Relaxed structures from a DFT study of OH adsorbed on Ir(100)

They can include metastable forms and reference structures, such as a clean host or a free molecule. Learned potentials proposed many of the starting structures, and made any amorphous part.

A slab (HIr80O), relaxed in rev-vdW-DF2 with the first 48 atoms held:
82
Lattice="10.9144 0 0 0 10.9144 0 0 0 22.5" pbc="T T F"
Ir 0 0 6
Ir 2.729 0 6
Ir 5.457 0 6
Ir 8.186 0 6
Ir 0 2.729 6
Ir 2.729 2.729 6
Ir 5.457 2.729 6
Ir 8.186 2.729 6
Ir 0 5.457 6
Ir 2.729 5.457 6
Ir 5.457 5.457 6
Ir 8.186 5.457 6
Ir 0 8.186 6
Ir 2.729 8.186 6
Ir 5.457 8.186 6
Ir 8.186 8.186 6
Ir 1.364 1.364 7.929
Ir 4.093 1.364 7.929
Ir 6.822 1.364 7.929
Ir 9.55 1.364 7.929
Ir 1.364 4.093 7.929
Ir 4.093 4.093 7.929
Ir 6.822 4.093 7.929
Ir 9.55 4.093 7.929
Ir 1.364 6.822 7.929
Ir 4.093 6.822 7.929
Ir 6.822 6.822 7.929
Ir 9.55 6.822 7.929
Ir 1.364 9.55 7.929
Ir 4.093 9.55 7.929
Ir 6.822 9.55 7.929
Ir 9.55 9.55 7.929
Ir 0 0 9.859
Ir 2.729 0 9.859
Ir 5.457 0 9.859
Ir 8.186 0 9.859
Ir 0 2.729 9.859
Ir 2.729 2.729 9.859
Ir 5.457 2.729 9.859
Ir 8.186 2.729 9.859
Ir 0 5.457 9.859
Ir 2.729 5.457 9.859
Ir 5.457 5.457 9.859
Ir 8.186 5.457 9.859
Ir 0 8.186 9.859
Ir 2.729 8.186 9.859
Ir 5.457 8.186 9.859
Ir 8.186 8.186 9.859
Ir 1.352 1.372 11.832
Ir 4.093 1.362 11.815
Ir 6.834 1.372 11.832
Ir 9.55 1.363 11.831
Ir 1.352 4.085 11.832
Ir 4.093 4.094 11.816
Ir 6.834 4.085 11.833
Ir 9.55 4.096 11.834
Ir 1.37 6.82 11.81
Ir 4.093 6.82 11.817
Ir 6.816 6.82 11.81
Ir 9.55 6.823 11.813
Ir 9.55 9.549 11.812
Ir 1.372 9.55 11.809
Ir 4.093 9.551 11.819
Ir 6.813 9.55 11.809
Ir 2.745 2.728 13.64
Ir 5.441 2.729 13.64
Ir 0.004 5.481 13.634
Ir 2.731 5.461 13.64
Ir 5.455 5.461 13.64
Ir 8.182 5.481 13.634
Ir 0.001 8.187 13.633
Ir 2.727 8.185 13.636
Ir 5.459 8.185 13.636
Ir 8.185 8.187 13.633
Ir 0.002 10.892 13.633
Ir 2.73 10.91 13.64
Ir 5.455 10.91 13.64
Ir 8.184 10.892 13.633
Ir 0.069 2.724 13.715
Ir 8.117 2.724 13.715
O 9.55 2.754 15.257
H 9.55 1.874 15.686

A slab (HIr80O), relaxed in rev-vdW-DF2 with the first 48 atoms held:
82
Lattice="10.9144 0 0 0 10.9144 0 0 0 22.5" pbc="T T F"
Ir 0 0 6
Ir 2.729 0 6
Ir 5.457 0 6
Ir 8.186 0 6
Ir 0 2.729 6
Ir 2.729 2.729 6
Ir 5.457 2.729 6
Ir 8.186 2.729 6
Ir 0 5.457 6
Ir 2.729 5.457 6
Ir 5.457 5.457 6
Ir 8.186 5.457 6
Ir 0 8.186 6
Ir 2.729 8.186 6
Ir 5.457 8.186 6
Ir 8.186 8.186 6
Ir 1.364 1.364 7.929
Ir 4.093 1.364 7.929
Ir 6.822 1.364 7.929
Ir 9.55 1.364 7.929
Ir 1.364 4.093 7.929
Ir 4.093 4.093 7.929
Ir 6.822 4.093 7.929
Ir 9.55 4.093 7.929
Ir 1.364 6.822 7.929
Ir 4.093 6.822 7.929
Ir 6.822 6.822 7.929
Ir 9.55 6.822 7.929
Ir 1.364 9.55 7.929
Ir 4.093 9.55 7.929
Ir 6.822 9.55 7.929
Ir 9.55 9.55 7.929
Ir 0 0 9.859
Ir 2.729 0 9.859
Ir 5.457 0 9.859
Ir 8.186 0 9.859
Ir 0 2.729 9.859
Ir 2.729 2.729 9.859
Ir 5.457 2.729 9.859
Ir 8.186 2.729 9.859
Ir 0 5.457 9.859
Ir 2.729 5.457 9.859
Ir 5.457 5.457 9.859
Ir 8.186 5.457 9.859
Ir 0 8.186 9.859
Ir 2.729 8.186 9.859
Ir 5.457 8.186 9.859
Ir 8.186 8.186 9.859
Ir 1.367 1.367 11.815
Ir 4.089 1.368 11.815
Ir 6.817 1.364 11.812
Ir 9.553 1.359 11.812
Ir 1.368 4.089 11.816
Ir 4.09 4.09 11.815
Ir 6.818 4.098 11.811
Ir 9.556 4.092 11.811
Ir 1.365 6.816 11.811
Ir 4.098 6.818 11.812
Ir 9.548 6.824 11.833
Ir 6.826 9.546 11.839
Ir 1.359 9.554 11.811
Ir 4.093 9.555 11.812
Ir 6.84 6.841 11.852
Ir 9.531 9.531 11.852
Ir 0.003 0.003 13.638
Ir 2.726 0 13.637
Ir 5.45 0.007 13.637
Ir 8.183 0.037 13.64
Ir 0 2.726 13.638
Ir 2.729 2.729 13.639
Ir 5.457 2.731 13.637
Ir 8.186 2.73 13.631
Ir 8.19 5.423 13.636
Ir 0.006 5.451 13.638
Ir 2.731 5.457 13.638
Ir 5.455 5.455 13.638
Ir 0.034 8.182 13.636
Ir 2.727 8.186 13.632
Ir 5.42 8.188 13.64
Ir 8.191 8.181 13.738
O 8.149 8.223 15.687
H 8.791 7.58 16.048
